DFT results

We ran r²SCAN on r²SCAN+rVV10 geometries on a free-standing (112) film of 8 cation layers cut from tetragonal (P42/nmc) Hf0.5Zr0.5O2 (indexed on a 3.6 × 3.6 × 5.2 Å cell, Hf and Zr in alternate planes, with 1 × (O replaced by 2 Cl) on each face per 37 Å² cell) (remark: not checked against measurements; it may have no barrier to the lower form; only metastable) and found that its surface energy (mean of both faces, relative to the crystal and free HCl and H2O at 0 K) is 0.5 J/m², its energy relative to the bulk monoclinic (P21/c) phase and free HCl and H2O at 0 K is 265.6 meV per cation and its magnitude of the difference between its faces' vacuum levels is 0.11 eV.